DFT results

1. SmYBr3 (C2/m): r²SCAN+rVV10 hole effective mass along b 1.6 m_0, m*$_h$,a 3.6 m_0
2. C$_{32}$H$_{24}$Br$_4$N$_8$O$_{10}$Zn (No. 2): r²SCAN+rVV10 energy separation ΔE to the next valence band 0.02 eV
3. BeSb$_2$F$_{12}$ (No. 1): r²SCAN+rVV10 shifted to the HSE06 gap index of refraction at 589 nm for light polarized 7° from the c-axis 1.47, n (λ = 589 nm, E at 27° to a) 1.48, refractive index at 589 nm for light polarized at 41° to b 1.48
4. Sr3Ag2Sb3 (Cmcm): r²SCAN+rVV10 ⟨q$_{Bader}$⟩(Sr) 1.39 e, ⟨q$_{Bader}$⟩(Ag) -0.40 e, ⟨q$_{Bader}$⟩(Sb) -1.12 e
5. Sr8ZnSn2 (C2/m): DFT-r2SCAN N(E$_F$) 0.37 per eV per atom
6. Au$_2$Cu$_8$Pt (No. 71): DFT-r2SCAN interband imaginary permittivity ε″ at 3 eV 8.8, interband imaginary permittivity ε″ at 5 eV 4.7
7. WMgLa$_2$O$_6$ (No. 2): r²SCAN+U net magnetic moment μ 0.00 μB/atom
8. C$_{10}$H$_{17}$N$_3$O$_6$ (No. 2): DFT-HSE06 calculated direct gap E$_g$^dir 1.88 eV, calculated SOC-corrected band gap 1.88 eV